First-principles data

Formula  Symmetry  System  Functional  Calculated band gap [eV]
(11-20) NbAlN2 surface  P-3m1  film 4.3 angstroms in thickness  DFT (r2SCAN)  0.00
In2TeSe  -  2D form  HSE06@PBE  2.01